First-principles data

crystal	space group	system	method	remark	result
gaseous In(NCO)3	-	name: tris(isocyanato)indium	binary-encounter-Bethe (BEB) theory on G0W0 levels//ωB97X-D3(BJ)	not checked against measurements	total electron impact ionisation cross-section at 12 eV 0.120 Å²; total electron impact ionisation cross-section at 15 eV 1.33 Å²; total electron impact ionisation cross-section at 20 eV 4.25 Å²; total electron impact ionisation cross-section at 30 eV 9.40 Å²; total electron impact ionisation cross-section at 50 eV 14.8 Å²; total electron impact ionisation cross-section at 70 eV 16.7 Å²
α-cristobalite SiO2(101) with 4.9 single silanols per nm²	-	band of the O-H stretch of weakly hydrogen-bonded OH bonded to Si (one mode per cell) at the reacting site before the step O-SiMe3* + ZrCp(NMe2)3 → O-Zr(C5H5)(NMe2)2* + SiMe3(NMe2) (earlier: SiMe3(NMe2) binds at O-H and loses NMe2 as HNMe2), 1.6 nm² cell	r²SCAN+rVV10	such values missed their lab check in r2SCAN+rVV10	wave number (harmonic) 3695 cm^-1; harmonic vibrational frequency upon H-to-D isotopic substitution 2691 cm^-1
(110) face of bare copper	-	ordered monolayer of the thiol C6H6S (R-SH → RS* + ½ H2, R = phenyl), areal density 4.46 nm⁻², 2-molecule supercell	rev-vdW-DF2	not checked against measurements	bare-surface work function Φ_0 4.72 eV
monoclinic HfO2	P21/c	Ba on Hf's site next to Ta on Hf's site, charge 0, spin 1/2, about C1 symmetry, nucleus: Hf with 7 O at 2.03 to 2.23 Å, 2.16 Å from the atom with the most spin	DD-PBE0 on HSE06 geometries	this charge is never the stable one; the isotropic part lacks core polarization	¹⁷⁷Hf Fermi contact hyperfine interaction -9.49 MHz; ¹⁷⁷Hf anisotropic hyperfine parameter b (A∥ = a + 2b) -0.52 MHz
trigonal yttrium oxide fluoride	-	Fe replacing Y	DD-RSH-CAM	less sure for a partly filled d or f shell; the carriers may be the host's own; a charge may not be stable; the host's gap may be too wide; this method missed its lab check	(3+/2+) defect level above the top of the valence band 1.26 eV; (3+/2+) defect level below the bottom of the conduction band 7.26 eV; (2-/3-) defect level above the top of the valence band 7.97 eV; (2-/3-) defect level below the bottom of the conduction band 0.55 eV
HCl/a-Al₂O₃ (coverage 14.4 nm⁻², clean starting surface)	-	surface area of 1.11 nm² per cell	r²SCAN+rVV10	a rebuilt layer, which a real surface needn't reach; one patch of a glass that a learned potential made	mean q_Bader(O) before modification, lifted surface O bonded to 1 added H atoms -1.71 e; mean Bader charge of lifted surface O bonded to 1 H from the added atoms, after modification -1.52 e; avg. O–Al backbond length, pre-modification (only bonds left intact, raised surface O with 1 added H attached) 1.780 angstrom; mean interatomic distance r(O–Al) in the modified structure for intact back bonds of outward-displaced surface O coordinated by 1 added H 1.829 angstrom
amorphous In-Ga-Zn oxide (In:Ga:Zn = 2:1:2)	-	O atom (bonded to 2 In, 1 Ga and 1 Zn; 3.46 Å from the defect) at an O vacancy holding two H (charge 0; as two H on metals; the missing O was bonded to 3 In and 1 Zn; nearest metals In at 2.0 Å, Zn at 2.1 Å, In at 2.2 Å, In at 2.3 Å and Zn at 3.6 Å)	r2SCAN	not checked against measurements; a learned potential made the glass; with the core hole its sign may differ	O 1s XPS binding energy shift (initial-state approximation) referenced to the mean of all O sites in the defect-free film -0.28 eV; initial-state O 1s core-level shift (CLS) from the same atom's binding energy in the pristine structure -0.04 eV
TaN	P-62m	Ir on N's site	r2SCAN	-	Ir Bader charge -1.51 e; local magnetic moment on Ir 0 μ_B; relaxation volume 16.8 Å3; closest Ir-Ta contact 2.29 angstrom; closest Ir-N contact 2.82 angstrom
Ti diffusion along the (11-24)[1-100] symmetric tilt grain boundary in hcp Ru	-	-	PBEsol	the same calculation in r2SCAN missed its lab check	E_m of the substitutional Ti–Ru vacancy pair along [1-100] 2.32 eV; E_m of the substitutional Ti–Ru vacancy pair along [22-4-3] 2.35 eV; titanium interstitial or interstitialcy migration barrier in the [1-100] direction 1.86 eV; titanium interstitial or interstitialcy migration barrier in the [22-4-3] direction 1.64 eV
tetragonal (P42/nmc) ZrO2 with Be on 3.12% of the cation sites and compensating vacancies on 1.56% of the O sites	-	clamped to the polar phase's (111) plane at -2% biaxial strain, in its own lowest orientation, one quasi-random Zr31BeO63 cell	HSE06 on r²SCAN+rVV10 geometries	the same calculation in r2SCAN+rVV10 missed its lab check	ΔE relative to the polar Pca2_1 film -24.8 meV per formula unit
VSi₂ (vanadium disilicide)	P6₂22, hexagonal	N bound to the Si vacancy	r2SCAN	not checked against measurements	base-10 logarithm of the number of vacancies per host atom needed to bind half of the nitrogen atoms at 100 °C -20.0; base-10 logarithm of the number of vacancies per host atom needed to bind half of the nitrogen atoms at 400 °C -11.4; base-10 logarithm of the number of vacancies per host atom needed to bind half of the nitrogen atoms at 800 °C -7.4
zircon-type hafnium(IV) silicate	-	Cu replacing Hf, charge 0, spin 3/2, about Cs symmetry, nucleus: Cu with 6 O at 1.98 to 2.18 Å, part of the defect and with the most spin	DD-PBE0 on HSE06 geometries	transition-metal guests' couplings missed their lab check; a lower, rearranged state exists; the ground state is unsure; much of the isotropic part may be the PAW potential's error; the orbital term is left out, and may be large	⁶³Cu isotropic hyperfine constant -185 MHz
initially clean m-ZrO₂(001) after O → 2 Cl exchange at 2.8 O/nm² (rearranged structure)	-	reaction O(surface) + Cl2(g) → 2 Cl(surface) + 1/2 O2(g), surface area of 1.07 nm² per cell	r²SCAN+rVV10	not checked against measurements; a rebuilt layer, which a real surface needn't reach	coverage-averaged reaction energy, 0 → this coverage -1.41 eV
HCO/Rh(111) with 1.3 acac nm⁻² preadsorbed	-	1.57 nm² cell, acac: acetylacetonate	rev-vdW-DF2	this method missed its lab check on clean surfaces	formation energy referenced to gas-phase CH₄, H₂O and H₂ 1.18 eV
gaseous GeClBr2	-	name: dibromochlorogermyl radical	binary-encounter-Bethe (BEB) theory on Hartree-Fock orbitals with an ωB97M-V threshold	this method missed its lab check	maximum total electron-impact ionization cross section 13.7 Å²
Cu_2 on clean C54 TiSi₂(001)	-	lowest energy found, reactions with the surface allowed	r²SCAN+rVV10	it reacts with the surface, and a lower structure may well be missing; the thin slab distorts; the surface is metastable, as it has a lower form	overall charge state of the cluster from Bader charge analysis -1.23 e; adhesion energy relative to the free cluster frozen in its supported geometry (positive = bound) 7.65 eV
4H-SiC (11-20) surface with the remaining sites H-covered	-	reaction H(g) + F* → HF(g) (abstraction by a radical) at a surface Si atom, neighbouring C atom carrying H, lateral cell area 1.07 nm²	rev-vdW-DF2//r²SCAN+rVV10	not checked against measurements	precursor-state adsorption energy before reaction (negative = bound) -0.07 eV; energy of reaction between isolated reactants and isolated products 0.51 eV; ΔE_rxn from the separated reactants to the adsorbed products, prior to desorption 0.18 eV; desorption energy of the gaseous product 0.33 eV
gas-phase dissociation Ti(SiH3)(NMe2)3 → Ti(NMe2)3 + SiH3	-	-	ωB97M-V//ωB97X-D3(BJ)	not checked against measurements	bond cleavage energy at 0 K 2.39 eV
hydroxylated wurtzite-phase ZnO(10-10) carrying 3.0 terminal and 3.0 bridging OH with 3.0 co-adsorbed H₂O per nm²	-	surface O atom (bonded to 3 Zn, and to Zr of the adsorbate; 1.4 Å below the adsorbate-free surface's top heavy atom) beside the adsorbed product of the step O-H* + ZrCl4 → O-ZrCl3* + HCl, θ = 0.75 nm⁻²	HSE06 ΔSCF on r²SCAN+rVV10 geometries	its lab check passed, but had no case like this; the product may have lower forms	O 1s BE (vs. E_vac of the adsorbate-free surface, one-point calibration to experiment) 535.31 eV; O 1s relative binding energy (substrate line set to zero) 0.36 eV
interstitial H near the interface of Hf₀.₅Zr₀.₅O₂/SiO₂ on Si(001)	-	3.1 Å into the amorphous Hf0.5Zr0.5O2 from interface 2, the first interface of SiO2 with Hf0.5Zr0.5O2, bonded to 1 O at charge +1, bonded to 2 Hf + 1 Zr at charge -1, Fermi level at the VBM of Si, against H2 molecules	r2SCAN	one site in one model; not checked against measurements	defect formation energy in charge state +1 -0.34 eV; defect formation energy in charge state -1 1.14 eV
a-InGaZnO (In:Ga:Zn = 1:1:2)	-	Zn atom (bonded to 3 O and 1 H; to 4 O without the defect; 1.69 Å from the defect) at an O vacancy with one H 2.1 Å away (charge -1; as H on metal; the missing O was bonded to 1 Ga and 3 Zn; the metals nearest to the vacant site are Ga at 1.5 Å, Zn at 1.7 Å, Zn at 1.8 Å, Zn at 2.0 Å and Zn at 3.3 Å)	HSE06 on r²SCAN geometries	such values missed their lab check; a learned potential made the glass; it may ionize in a larger cell; metals trap two of the electrons, and in HSE06 such forms are almost never as stable as charge +1	⁶⁷Zn quadrupolar coupling constant C_Q -10.6 MHz
unsupported ultrathin film of rutile-phase SnO₂ (P42/mnm) consisting of 4 cation planes parallel to (110)	-	2×1 lateral supercell (A = 43 Å²), top and bottom surfaces each carrying 2 NH₃	r²SCAN on r²SCAN+rVV10 geometries	not checked against measurements	surface energy (mean of both faces, relative to the crystal and free NH3 at 0 K) 0.09 J/m2; E − E(bulk P42/mnm rutile + free NH₃) at 0 K 28.8 meV per cation; average adsorption energy E_ads per NH₃ molecule, referenced to the clean slab (negative if favourable) -1.634 eV
β-Ga2O3	C2/m	Al on Ga's site next to Mg on Ga's site, charge -1, on the Ga site with 6 O at 1.94 to 2.08 Å	r2SCAN	such values missed their lab check	ΔE_B(O 1s) w.r.t. perfect bulk (initial-state approx., 1 atom, 1.2 Å from defect center) -1.27 eV; ΔE_B(O 1s) w.r.t. perfect bulk (initial-state approx., 1 atom, 1.4 Å from defect center) -0.87 eV; ΔE_B(O 1s) w.r.t. perfect bulk (initial-state approx., 1 atom, 2.4 Å from defect center) -0.46 eV; initial-state O 1s ΔBE referenced to the defect-free host (1 atom, distance to defect center 2.5 Å, algebraic minimum over 2 nonequivalent sites at that distance) -1.00 eV; initial-state ΔE_B(O 1s) w.r.t. perfect crystal (one atom at r = 2.5 Å from defect center, higher-valued of 2 site types at this r) -0.48 eV; ΔE_B(O 1s) w.r.t. perfect bulk (initial-state approx., 1 atom, 2.6 Å from defect center) -0.80 eV
the first transition state in the aqueous cleavage of the In-N bond of InF2(H2O)-NHIn(OH)2(H2O) (a cluster model of InN) by H2O2 (keeping its O-O bond)	-	3 further explicit waters, etchant at 1 mol/L, a path on which the metal first binds the new group; at this point: In-O forms	ωB97M-V/SMD//B3LYP-D4	-	In-N Wiberg bond order (bond to the leaving group) 0.49; partial charge on the central In from IAO population analysis 1.60 e; IAO charge on the leaving N -1.00 e; Wiberg index for the partially formed In-O bond 0.06
CH₂CH₂OH on Cp-precovered Ir(111) (1.9 Cp/nm²)	-	in-plane cell area 1.61 nm²	rev-vdW-DF2	this method missed its lab check on clean surfaces; the layer has a lower arrangement that the search missed	formation energy referenced to gas-phase CH₄, H₂O and H₂ 1.36 eV
Al₃V (vanadium trialuminide)	I4/mmm, tetragonal	defect pair of a C interstitial and a missing Al atom, V_Al at Wyckoff 4d, D0₂₂ (Al3Ti-type)	RPBE + defect scattering theory	not checked against measurements; only the initial slope, as a whole at.% may add far less	orientationally averaged specific residual resistivity (dilute limit) 95.9 μΩ cm per at.%
TS-1 of the aqueous Si–N bond cleavage of Si(NHSiH₃)(OH)₂–NHSiH₃ (cluster representing Si3N4) by OH⁻ with N(CH₃)₄⁺	-	3 further explicit waters, etchant at 1 mol/L, its parts already together, associative path; at this point: Si-O forms	B3LYP-D4/C-PCM	-	Si-N bond distance (bond to the leaving group) 1.717 angstrom; modulus of the imaginary frequency ω_i 126 cm^-1; silicon–oxygen separation along the forming bond 2.571 angstrom; forming bond–leaving group bond angle 80 °
AlSb (F-43m) with a substitutional carbon concentration of 1.1×10²¹ cm⁻³ (6.25% of the aluminum sublattice)	-	periodic dopant array, charge state q = 0, cell fixed to the undoped r2SCAN+rVV10 lattice, no SOC	TASK on r²SCAN geometries	not checked against measurements	calculated minority-spin in-gap impurity band centroid above the valence band edge 1.11 eV; calculated onset of the impurity band in the gap (minority spin, VBM set to zero) 0.76 eV; calculated top of the minority-spin in-gap impurity band relative to the VBM 1.22 eV; minority-spin (↓) in-gap IB filling 8 %; proportion of the impurity-induced minority-spin gap states residing on carbon 17 %; weight of the minority-spin in-gap impurity band on the neighbors of C 52 %
the reaction CHNH2* → NH2* + CH* on Al-terminated NiAl(100)	-	-	optB88-vdW//rev-vdW-DF2	not checked against measurements	surface reaction energy ΔE, each adsorbate in its own cell -1.44 eV
H-covered Nb(110) at a coverage of 19.6 H atoms/nm², starting from the clean surface	-	surface area of 0.92 nm² per cell	r²SCAN+rVV10	this method missed its lab check on level shifts	E_vac − E_F 4.37 eV; work function shift with respect to the unmodified surface -0.32 eV
gaseous Rh(OH)	-	name: hydroxorhodium	G0W0@ωB97X-D3(BJ)//ωB97X-D3(BJ)	not checked against measurements	electron binding energy of occupied level 1, numbered downward from the highest with degenerate levels taken together 8.2 eV; electron binding energy of occupied level 2, numbered downward from the highest with degenerate levels taken together 8.5 eV; electron binding energy of occupied level 3, numbered downward from the highest with degenerate levels taken together 8.6 eV; electron binding energy of occupied level 4, numbered downward from the highest with degenerate levels taken together 9.1 eV; electron binding energy of occupied level 5, numbered downward from the highest with degenerate levels taken together 9.4 eV; electron binding energy of occupied level 6, numbered downward from the highest with degenerate levels taken together 10.4 eV
O vacancy with added 2 H near the interface of SiO2 on Si(001) (model 3)	-	5.6 Å into the a-SiO₂ from interface 1	HSE06	one site in one model; includes a wider rearrangement of the stack; the passivant doesn't stay bonded at the defect; its depth differs with its charge; not checked against measurements	E_b relative to 2 free H atoms (positive if bound), at fixed charge q = +2 3.52 eV